DFT-PBEsol predicts that the neutral cobalt vacancy in Cr₂CoNiSb₂ (R3m) (supercell of 24 atoms) has an avg. 1NN radial relaxation around the defect (+ outward, − inward) of -0.077 angstrom and a displacement d_max of the most displaced host atom of 0.121 angstrom. DFT (LDA) predicts that the neutral oxygen vacancy (next to 2 Nb) in Ba₃MgNb₂O₉ (P3̄m1) (supercell of 30 atoms) has a net spin magnetisation per cell of 0.056 μB and a max. atomic spin moment ms of 0.016 μB. DFT-r2SCAN gives substitutional aluminum in Si (3.12% Al-doped) a unit-cell edge length a of 5.454 angstrom, an average nearest-neighbor distance at the 4-coordinate dopant site of 2.427 angstrom and a relative variation of the volume per atom of 0.804 %. DFT-PBE predicts that Sc4InN5 (Immm) has a unit-cell edge length a of 3.230 angstrom, a unit-cell parameter b of 4.559 angstrom, a c of 16.09 angstrom, a density of 5.113 g/cc, an average nearest-neighbor distance of 2.245 angstrom and a minimum interatomic distance of 2.219 angstrom. DFT-PBE gives Cs2InBiBrCl5 (I4mm) an effective mass of electrons of 0.29 m₀. r2SCAN+rVV10 gives a neutral Fe interstitial in FeI2 (P-3m1) (24-atom cell, I-rich) (remark: doubtful: it includes the strain energy of another functional's geometry) an E_f of 2.40 eV. DFT-r2SCAN gives a carbon atom occupying a nitrogen lattice site (next to 4 Sc and 2 Y) in YSc₃AlN₅ (Cm) (substituted fraction x = 1/15) a ΔE_sub of 4.34 eV. vdW-DF-cx predicts that the neutral indium vacancy (next to 1 C and 3 O) in In₂CO (R3m) (supercell of 28 atoms) has an electronic DOS in a window of about ±0.4 eV centered on the Fermi energy of 0.249 states/eV per atom. PBE+D3(BJ) predicts that Cl substituting for S (site 2 of 3) in NbWS3Te (P3m1) (1 in 12) has a unit-cell edge length a of 3.281 angstrom, a c of 12.59 angstrom, an average nearest-neighbor distance at the 3-coordinate dopant site of 2.551 angstrom and a relative variation of the volume per atom of 2.171 %. PBE+D3(BJ) predicts that the CuAu-type MgIn(110) surface (14.0 Å slab) has a workfunction of 3.91 eV. HSE06@PBE gives Ga₂O₃ (R3̄) a calculated band gap of 3.97 eV. As measured, Ga2O3 (C2/m) has a band gap of 4.8 eV. DFT-PBE predicts that CuPtAl₆ (P4/mmm) has a density of 5.751 g/cc, an average nearest-neighbor distance of 2.754 angstrom, a mean separation ⟨d⟩ between copper and its 12 closest neighbors of 2.763 angstrom and a mean separation ⟨d⟩ between platinum and its 12 closest neighbors of 2.796 angstrom. PBEsol+D3(BJ) predicts that ZnCdC₂O₆ (R3̄) has a calculated band gap of 3.43 eV. DFT-PBEsol predicts that the ReGe₂(100) surface (C2/m) (8.0 Å slab) has a calculated band gap of 0.00 eV. DFT (LDA) gives a sheet of Bi3Sb5S6Se6 (remark: doubtful: it includes the strain energy of another functional's geometry) a ΔEf of -0.25 eV per atom. DFT-PBE gives substitutional platinum in alpha-Fe (substituted fraction x = 1/32) (remark: doubtful) a ΔE_sub of -0.22 eV.